Simulation summary

When the double perovskite Y2NiRuO6(11-3) surface is calculated with r2SCAN, the surface formation energy is 1.47 J m-2. When the (10-10) surface of TaGe2 (P6222) is calculated with r2SCAN, the surface formation energy is 1.63 J m-2.